clean Mo(110), Si atom (bonded to 2 H and 2 Cl, and to 3 Mo of the surface) of intact adsorbed SiH2Cl2, adsorbed at an areal density of 0.89/nm² | RPBE ΔSCF on r2SCAN+rVV10 geometries (remark: its lab check passed, but had no case like this; at best metastable, as a reacted form is lower) | core-level Si 2p3/2 binding energy (from the Fermi level, calibrated to one measured line): 101.00 eV
Si(100)-p(2×2) (clean, buckled dimers), surface Si atom (bonded to 3 Si, and to Ga of the adsorbate; 0.2 Å below the adsorbate-free surface's top heavy atom) beside reacted GaMe3 (split into C2H6Ga (on Si) and CH3 (on Si)), adsorbed at an areal density of 0.85/nm² | PBEsol ΔSCF on r2SCAN+rVV10 geometries (remark: its lab check passed, but had no case like this; other products may be lower) | core-level Si 2p3/2 binding energy (from the vacuum level of the adsorbate-free surface, calibrated to one measured line): 104.29 eV | core-level Si 2p3/2 binding-energy shift (relative to the substrate's own line): -0.05 eV
bare β-Si3N4(0001), surface Si atom (bonded to 3 N, and to Cl of the adsorbate; 0.4 Å below the adsorbate-free surface's top heavy atom; one of 3 alike) beside intact adsorbed BCl3, coverage 0.67 per nm² | HSE06 ΔSCF on r2SCAN+rVV10 geometries (remark: its lab check passed, but had no case like this; the surface is metastable, as it has a lower form; at best metastable, as a reacted form is lower) | core-level Si 2p3/2 binding energy (from the vacuum level of the adsorbate-free surface, calibrated to one measured line): 107.66 eV | core-level Si 2p3/2 binding-energy shift (relative to the substrate's own line): 0.85 eV
Ru(0001) with one hcp-bound O atom per four top-layer Ru atoms (2×2 periodicity), Si atom (in C3H7ClSi; bonded to C and Cl, and to O and Ru of the surface) of reacted Si(nPr)Cl3 (split into C3H7ClSi (on O and Ru) and 2 × Cl (on Ru)), adsorbed at an areal density of 0.99/nm² | RPBE ΔSCF on r2SCAN+rVV10 geometries (remark: its lab check passed, but had no case like this; other products may be lower) | core-level Si 2p3/2 binding energy (from the Fermi level, calibrated to one measured line): 100.25 eV
bare NiSi(010), in the setting Pnma, whose b is the shortest axis, surface Si atom (bonded to 2 Ni, and to O and N of the adsorbate; 0.3 Å above the adsorbate-free surface's top heavy atom) beside reacted NO (split into N (on Ni and Si) and O (on Si)), coverage 0.89 per nm² | PBEsol ΔSCF on r2SCAN+rVV10 geometries (remark: its lab check passed, but had no case like this; the thin slab distorts; the surface is metastable, as it has a lower form; other products may be lower) | core-level Si 2p3/2 binding energy (from the Fermi level, calibrated to one measured line): 100.47 eV | core-level Si 2p3/2 binding-energy shift (relative to the substrate's own line): 0.70 eV
pristine CoSi2(111) terminated by a complete Si–Co–Si triple layer, surface Si atom (bonded to 3 Co and 3 Si, and to Co of the adsorbate; 0.1 Å above the adsorbate-free surface's top heavy atom) beside intact adsorbed CoCp(CO)2, adsorbed at an areal density of 0.91/nm² | r2SCAN ΔSCF on r2SCAN+rVV10 geometries (remark: its lab check passed, but had no case like this; partly dissociated, with a bond stretched by over 18%) | core-level Si 2p3/2 binding energy (from the Fermi level, calibrated to one measured line): 99.06 eV | core-level Si 2p3/2 binding-energy shift (relative to the substrate's own line): -0.33 eV | initial-state part of the Si 2p3/2 shift (relative to the substrate's own line): -0.21 eV | final-state (screening) part of the Si 2p3/2 shift (relative to the substrate's own line): -0.12 eV
bare amorphous InGaZnO4, Si atom (bonded to 4 Cl, and to O of the surface) of intact adsorbed SiCl4, coverage 0.86 per nm² | HSE06 ΔSCF on r2SCAN+rVV10 geometries (remark: its lab check passed, but had no case like this; one small patch, and a learned potential made the glass; at best metastable, as a reacted form is lower) | core-level Si 2p3/2 binding energy (from the vacuum level of the adsorbate-free surface, calibrated to one measured line): 109.47 eV
α-cristobalite SiO2(101) slab with single (Q3) silanols at a coverage of 4.9 nm⁻², Si atom (in SiH2; bonded to 2 H, and to O of the surface) of the adsorbed product of the step O-SiH2(NEt2)* + H → O-SiH2* + HNEt2 (earlier: SiH2(NEt2)2 binds at O-H and loses NEt2 as HNEt2), adsorbed at an areal density of 0.61/nm² | HSE06 ΔSCF on r2SCAN+rVV10 geometries (remark: its lab check passed, but had no case like this; the product may have lower forms) | core-level Si 2p3/2 binding energy (from the vacuum level of the adsorbate-free surface, calibrated to one measured line): 107.69 eV | core-level Si 2p3/2 binding-energy shift (relative to the substrate's own line): -1.00 eV
clean (110)-oriented RuAl surface, Si atom (bonded to 4 F, and to 2 Ru of the surface) of intact adsorbed SiF4, adsorbed at an areal density of 1.00/nm² | r2SCAN ΔSCF on r2SCAN+rVV10 geometries (remark: its lab check passed, but had no case like this; partly dissociated, with a bond stretched by over 18%; at best metastable, as a reacted form is lower) | core-level Si 2p3/2 binding energy (from the Fermi level, calibrated to one measured line): 101.87 eV
bare MgO(100), Si atom (bonded to 4 F, and to O of the surface) of intact adsorbed SiF4, coverage 0.71 per nm² | r2SCAN ΔSCF on r2SCAN+rVV10 geometries (remark: its lab check passed, but had no case like this) | core-level Si 2p3/2 binding energy (from the vacuum level of the adsorbate-free surface, calibrated to one measured line): 108.87 eV
hydroxylated monoclinic HfO2(-111), with 2.3 terminal OH and 2.3 bridging OH per nm², Si atom (bonded to 3 Cl and Si, and to 2 O of the surface) of intact adsorbed Si2Cl6, coverage 0.76 per nm² | HSE06 ΔSCF on r2SCAN+rVV10 geometries (remark: its lab check passed, but had no case like this; partly dissociated, with a bond stretched by over 18%; at best metastable, as a reacted form is lower) | core-level Si 2p3/2 binding energy (from the vacuum level of the adsorbate-free surface, calibrated to one measured line): 107.44 eV
pristine (001) facet of C54-type TiSi2, surface Si atom (bonded to 2 Si and 4 Ti, and to C of the adsorbate; 0.1 Å above the adsorbate-free surface's top heavy atom) beside intact adsorbed pyrrole, adsorbed at an areal density of 0.64/nm² | PBEsol ΔSCF on r2SCAN+rVV10 geometries (remark: its lab check passed, but had no case like this; the thin slab distorts; the surface is metastable, as it has a lower form) | core-level Si 2p3/2 binding energy (from the Fermi level, calibrated to one measured line): 99.43 eV | core-level Si 2p3/2 binding-energy shift (relative to the substrate's own line): 0.28 eV